Simulation summary

| Formula | Symmetry | Case | Theory | Remark | Result |
|---|---|---|---|---|---|
| orthorhombic copper metasilicate | Pmma, No. 51 | - | r2SCAN+rVV10 | not the ground state | largest spin moment on one atom 0.696 μB |
| monoclinic Cs2Cd2SPo2(010) | C2/m, No. 12 | film 7.1 angstroms in thickness | BLYP | doubtful: it includes the strain energy of another functional's geometry | surface energy 0.22 J/m2 |
| trigonal SrLaAg2Ge2(11-20) | P-3m1, No. 164 | film 6.8 angstroms in thickness | r2SCAN+SOC | - | work function 3.73 eV |
| orthorhombic ordered Hf4Al0.5Ga0.5GeB2 | Imm2, No. 44 | - | PET-OMat-S (machine-learned potential) | - | bulk modulus 114 GPa |
| triclinic Co2S25 | P1, No. 1 | short dopant–dopant distance | r2SCAN+rVV10 | - | computed widest gap near the Fermi level 0.467 eV; computed gap between filled and empty levels 0.467 eV |
| delafossite AgInO2 | R-3m | Lu substituting for In, 1 in 7 | r2SCAN+D3(BJ)-ATM | - | substitution energy -4.69 eV |
| trigonal HfZr2SiC4(11-20) | P3m1, No. 156 | film 6.9 angstroms in thickness | DFT-HSE06 | - | computed smallest direct gap 1.189 eV |
| Hf5N2 | P-1 | Bi substituting for Hf (site 3 of 3), 1 in 20 | DFT-r2SCAN | - | lattice constant a 5.618 Å; lattice constant b 6.077 Å; lattice constant c 7.594 Å; mean distance from the doped site to its 3 nearest neighbours 2.618 Å; change in volume per atom 1.502 % |
| tetragonal Ti2Ag | I4/mmm, No. 139 | - | DFT (LDA) | - | density of states within about 0.4 eV of the Fermi level 0.865 states/eV per atom |
| Ti6In2N | - | (111)-oriented film, around 10 Å in thickness, indices relative to the ordered structure's axes, outermost In exchanged for Fe | DFT-PBEsol | - | density of states within about 0.2 eV of the Fermi level 1.196 states/eV per atom; spin polarisation near the Fermi level 2.48 %; largest spin moment on one atom 0.331 μB |
| monoclinic LuInI6 | C2, No. 5 | isolated sheet, number of layers: 1 | HSE06+D3 | - | cleavage energy 0.12 J/m2 |
| CoCu2 | P-6m2 | (11-20) surface, 3.7 Å film | HSEsol | - | work function 4.18 eV |
| tetragonal Ru2RhAl3(110) | P4/mmm, No. 123 | film 6.3 angstroms in thickness | DFT-r2SCAN | - | work function 4.78 eV |
| monoclinic HfZrSnS2Te3Se | Cm, No. 8 | - | r2SCAN+D3(BJ) | - | formation energy -1.01 eV/atom |
| InAl3P2Sb2 | R3m | (11-20) surface, 6.3 Å film | DFT-PBEsol | - | ionization energy 5.12 eV |
| triclinic Au2GeBi2(110) | P-1, No. 2 | film 7.7 angstroms in thickness | DFT (LDA) | - | computed band gap 0.00 eV |
| InSn | Pmmn | - | MS-PBEl | - | density of states within about 0.4 eV of the Fermi level 0.469 states/eV per atom |
| Ni5GaSe2 | - | Se_Ga⁰ in a sheet, supercell size: 32 atoms | r2SCAN+rVV10 | - | work function 4.74 eV |
| hexagonal Ba2Mg6Sn3(10-10) | P-62m, No. 189 | film 7.6 angstroms in thickness | DFT-HSE06 | - | work function 3.11 eV |
| orthorhombic HfW2RuO8(010) | Cmm2, No. 35 | film 10.3 angstroms in thickness | r2SCAN+rVV10 | - | surface energy 1.37 J/m2 |
| orthorhombic AgCuAu2Sn2(010) | Cmme, No. 67 | film 19.9 angstroms in thickness | DFT-r2SCAN | - | surface energy 0.75 J/m2 |
| triclinic K3ScH5F | P1, No. 1 | - | DFT-PBEsol | - | highest zone-centre vibration of the computed cell 1340 cm⁻¹ |
| K4MgCdSn2 | P-6m2 | Sr substituting for K (next to 4 K, 3 Mg and 4 Sn), 1 in 16 | AM05 | doubtful: it includes the strain energy of another functional's geometry | substitution energy -0.55 eV |
| WMoGe4 | P4/mmm | (110) surface, 11.7 Å film | DFT-PBEsol | - | work function 4.41 eV |